Computed values

rhombohedral HfZrO4 [R-3m, no. 166], pressure: 4.5 GPa by MACE-MPA-0 (machine-learned potential) (remark: without LO-TO splitting) → highest phonon wavenumber at q = 0 (without LO–TO splitting) 588 1/cm
layered α-LiAlO2, uniaxially strained by -0.5% along [0001] by DFT (PBEsol) (remark: without LO-TO splitting) → highest phonon wavenumber at q = 0 (without LO–TO splitting) 715 1/cm
tetragonal CaAl2HfO6 [P4/mmm, no. 123] by MACE-MPA-0+D3(BJ) (machine-learned potential) (remark: without LO-TO splitting) → highest phonon wavenumber at q = 0 (without LO–TO splitting) 842 1/cm
trigonal AlGaN2 [P3m1, no. 156], -3% equibiaxial strain in (11-20) by BLYP (remark: without LO-TO splitting) → highest phonon wavenumber at q = 0 (without LO–TO splitting) 712 1/cm